Calculated properties

gaseous Al(allyl)Me2, name: (allyl)dimethylaluminium by binary-encounter-Bethe (BEB) theory on G0W0 levels//ωB97X-D3(BJ) (remark: not checked against measurements) -> electron-impact ionisation rate coefficient for Maxwellian electrons at kT = 2 eV 5.8e-16 m³/s, electron-impact ionisation rate coefficient for Maxwellian electrons at kT = 3 eV 4.3e-15 m³/s, electron-impact ionisation rate coefficient for Maxwellian electrons at kT = 5 eV 2.7e-14 m³/s, electron-impact ionisation rate coefficient for Maxwellian electrons at kT = 10 eV 1.3e-13 m³/s
monoclinic HfO2 [P21/c], Ta on Hf's site next to interstitial H, charge -1, C1 symmetry, local vibrational mode: the highest of 3, mainly a stretch of Ta-H by HSE06 at r2SCAN's lattice -> harmonic frequency ω 1762 cm-1
the reaction Ru(Me-amd)(CO)2* → Ru(Me-amd)(CO)* + CO* on Al/Ru-terminated RuAl(110), Me-amd: N,N'-dimethylacetamidinate by r2SCAN+rVV10//rev-vdW-DF2 (remark: the same calculation in rev-vdW-DF2 missed its lab check; an earlier saddle may be higher; the slab's lower magnetic state isn't used) -> intrinsic activation energy of the surface step, from the adsorbed reactant 0.21 eV
second transition state in the aqueous cleavage of the Hf-O bond of Hf(OH)3-OY(OH)2(H2O) (a cluster model of doped or mixed HfO2) by HF, 3 further explicit waters, etchant at 1 mol/L, a path on which the metal first binds the new group; at this point: Hf-O breaks and H transfer by ωB97M-V/SMD//B3LYP-D4 -> Wiberg bond index of the Hf–O bond to the leaving group 0.20, IAO charge on the central Hf atom 1.80 e, intrinsic atomic orbital (IAO) charge of the departing oxygen -0.75 e
RhSi [Pnma], free-standing 1.28 nm thick (001) film, 16 atomic layers, both faces Si-terminated and cut 0.93 Å above the next Rh layer, 300 K, current along [010] by DFT-r2SCAN (remark: not checked against measurements) -> ballistic electrical conductance per unit transverse length 8.47 G₀/nm, ballistic conductance per unit area 0.514 ×10¹⁵ S/m², ballistic conductance per area normalized to the bulk value 1.36, conductivity ratio σ/σ$_{bulk}$ assuming equal, constant relaxation times 1.24
beta-Ga2O3 [C2/m], Be on Ga's site next to Ca on Ga's site, charge 0, at a 6-fold site of Ga and a 4-fold site of Ga, C1 symmetry, local vibrational mode: the 2nd highest of 2, shared by the defect's O and Be by HSE06 at r2SCAN's lattice (remark: its lab check passed, but had no case like this) -> harmonic frequency ω 948 cm-1
θ-TaN [P-6m2], Sn migration by the vacancy mechanism, path: the lowest for long-range travel, on Ta's site, paired with a vacancy of Ta by RPBE (remark: a rival form or path lies close; not checked against measurements) -> minimum eigenvalue of ΔP$_{ij}$ = P$_{ij}$(saddle) − ⟨P$_{ij}$(ground state)⟩, averaged over orientations, P being the elastic dipole tensor (positive for expansion) -1.9 eV, intermediate principal component of the activation elastic dipole, saddle point minus orientation-averaged ground state (positive if it expands the crystal) 3.5 eV, largest principal value of the saddle-point elastic dipole tensor relative to the orientationally averaged ground-state dipole tensor (positive for lattice expansion) 15.9 eV
AlSb, Sr replacing Al ($\mathrm{Sr_{Al}}$) by DFT-HSE06 (remark: spin-orbit coupling matters here, and is left out; not checked against measurements) -> acceptor level (-1/0) above E$_v$ 0.56 eV, acceptor level (-1/0) below E$_c$ 1.19 eV
otherwise H-passivated Ge(001)-(2×1) surface, band of the antisymmetric Ge-H stretch of GeH3 bonded to Ge (2 modes per cell) at the reacting site before the step GeH3* → GeH* + H2(g) (at the two atoms of one dimer (Ge-GeH3 and Ge-H)), 2.6 nm² cell by r2SCAN+rVV10 (remark: not checked against measurements) -> infrared intensity I$_⊥$ (per cell, field perpendicular to the surface plane) 5.1 km/mol
Si$_3$H$_8$* → SiH$_3$SiHSiH$_3$* + H* on Ni/Si-terminated NiSi(111) with 1.9 acac per nm², 1.54 nm² cell, acac: acetylacetonate by harmonic transition-state theory on rev-vdW-DF2 (remark: this method missed its lab check on clean surfaces' barriers) -> lg(k$_{rev}$/s⁻¹) at 300 °C, site-normalised, unit coverages 3.6
hydroxylated α-cristobalite SiO$_2$(101) (single silanols, 4.9 OH/nm²), N atom (in C10H24N3O3W; bonded to C and W; one of 2 alike) of the adsorbed product of the step O-W(NtBu)2(NMe2)* + O3 → O-W(NtBu)2(NMeCH2-OOOH)* (earlier: W(NtBu)2(NMe2)2 binds at O-H and loses NMe2 as HNMe2), coverage 0.61 per nm² by HSE06 ΔSCF on r2SCAN+rVV10 geometries (remark: its lab check passed, but had no case like this; the product may have lower forms) -> N 1s BE (vs. E$_{vac}$ of the adsorbate-free surface, one-point calibration to experiment) 402.98 eV
fluorinated anatase TiO2(001), with 4.7 terminal F per nm², recoil ejection of TiF from the surface, kick along the outward normal to the group TiF as a whole, which has 4 Ti-O bonds to the surface and whose Ti lies 1.45 Å below the highest atom, 1.28 nm² cell at 0 K by PBEsol on r2SCAN geometries (remark: not checked against measurements) -> frozen-fragment dissociation energy for loss of neutral TiF 16.91 eV
the reaction HCOOH* → HCOO* + H* on Ir(211) precovered with 1.6 (Cp) per nm², 1.82 nm² cell by r2SCAN+rVV10//rev-vdW-DF2 (remark: not checked against measurements) -> reaction energy relative to isolated adsorbed species, without coadsorbate interactions -1.38 eV
ZnO, Pd replacing Zn ($\mathrm{Pd_{Zn}}$), in its lowest form at each charge by HSEsol (remark: not checked against measurements) -> acceptor level (-1/0) above E$_v$ 2.42 eV, pressure coefficient of ε(0/-1) − E$_V$ 1 meV/GPa, ∂(E$_{CBM}$ − ε(0/-1))/∂P 13 meV/GPa
bare MgO(100), ordered monolayer of the phosphonic acid C4H11O3P (R-PO(OH)2 → RPO3H* + H*, R = butyl, H* on a surface anion), 3.79 molecules per nm², 1 per cell by rev-vdW-DF2 (remark: this kind of calculation missed its lab check; such changes were mostly too negative) -> coating-induced vacuum level shift without band bending 1.00 eV
interstitial O at the (11-21)[1-100] symmetric tilt grain boundary in hcp Ti, one O atom per 0.25 nm² of boundary, pulled along its normal at 0 K with the lateral lattice held, 36-site bicrystal 5.1 Å across at its narrowest with boundaries 13 Å apart, strain counted from the clean bicrystal's length, tension positive by RPBE (remark: a lower structure of the boundary may exist; the cell's two boundaries interact; the boundary hardly binds this guest, so it's unlikely to reach this coverage) -> normal component of stress at 18% extension 15.1 GPa, normal component of stress at 21% extension 15.3 GPa